Calculated properties

We ran DFT-PBEsol on the Co₇Ge₃(100) surface (C2/m, No. 12) (12.0-Å-thick slab) and found that its electronic DOS in a window of about ±0.2 eV centered on the Fermi energy is 1.017 states/eV per atom, its spin polarization near the Fermi level is -41.83 % and its largest on-site spin moment is 1.553 μB. We ran r2SCAN+D3(BJ) on an atomically thin sheet of MoReS₃Se (P2/m, No. 10) (4 monolayers) and found that its electronic DOS in a window of about ±0.2 eV centered on the Fermi energy is 0.488 states/eV per atom. We ran DFT-PBEsol on the Mg₃Y₂(110) surface (P4/mmm, No. 123) (5.3-Å-thick slab) and found that its electronic DOS in a window of about ±0.2 eV centered on the Fermi energy is 1.013 states/eV per atom. When a slab cut parallel to the (001) plane of TaNb₂ (roughly 10 Å in thickness, outermost Nb sites occupied by V) is calculated with DFT-PBEsol, the electronic DOS in a window of about ±0.2 eV centered on the Fermi energy is 1.266 states/eV per atom. We ran rev-vdW-DF2 on a slab cut parallel to the (111) plane of Nb (roughly 11 Å in thickness, outermost Nb sites occupied by Ti) and found that its electronic DOS in a window of about ±0.2 eV centered on the Fermi energy is 1.362 states/eV per atom. When the Ag₄Cu₃(100) surface (I4mm, No. 107) (5.6-Å-thick slab) is calculated with hybrid DFT (HSE06) (remark: doubtful: the cells may differ in a second way, such as a distortion that only some of them made, so their differences needn't come from the stated change), the electronic DOS in a window of about ±0.2 eV centered on the Fermi energy is 0.252 states/eV per atom. We ran DFT (LDA) on the Y₂Al₃Si₂(001) surface (C2/m, No. 12) (19.3-Å-thick slab) and found that its electronic DOS in a window of about ±0.2 eV centered on the Fermi energy is 0.429 states/eV per atom. We ran BEEF-vdW on the (100) surface of RbCuCl3 (I4/mcm) (3.5 Å film) (remark: doubtful: the k-mesh, or the interpolation on it, may be too coarse) and found that its electronic DOS in a window of about ±0.2 eV centered on the Fermi energy is 0.015 states/eV per atom. We ran rev-vdW-DF2 on the (110) surface of ScTiIrNi (F-43m) (4.4 Å film) and found that its electronic DOS in a window of about ±0.2 eV centered on the Fermi energy is 1.020 states/eV per atom. When YRhNiB₂C (I4̄m2, No. 119) is calculated with DFT (LDA), the electronic DOS in a window of about ±0.2 eV centered on the Fermi energy is 0.213 states/eV per atom. When Hf2SeTe3 (Pm) is calculated with DFT (r2SCAN), the electronic DOS in a window of about ±0.2 eV centered on the Fermi energy is 0.105 states/eV per atom. We ran rev-vdW-DF2 on a slab cut parallel to the (001) plane of BaCuSe₂ (~9 Å thick, indexed on the ordered crystal's axes) and found that its electronic DOS in a window of about ±0.2 eV centered on the Fermi energy is 0.266 states/eV per atom. When the Ta₂AuAl(110) surface (P4/mmm, No. 123) (6.0-Å-thick slab) is calculated with DFT (r2SCAN), the electronic DOS in a window of about ±0.2 eV centered on the Fermi energy is 0.727 states/eV per atom. We ran hybrid DFT (HSE06) on BaAg₂Bi₂ (P2₁/m, No. 11) and found that its electronic DOS in a window of about ±0.2 eV centered on the Fermi energy is 0.319 states/eV per atom. When the Y₅PdIn₄(101) surface (P4/mmm, No. 123) (10.3-Å-thick slab) is calculated with DFT (r2SCAN), the electronic DOS in a window of about ±0.2 eV centered on the Fermi energy is 0.800 states/eV per atom. We ran rVV10 on CaZrP (P4/nmm, No. 129) and found that its electronic DOS in a window of about ±0.2 eV centered on the Fermi energy is 0.331 states/eV per atom.